Calculated properties

1. CuSnBi (No. 186): r²SCAN-L density of states N(E) averaged over approximately EF ± 0.2 eV 0.416 states/eV per atom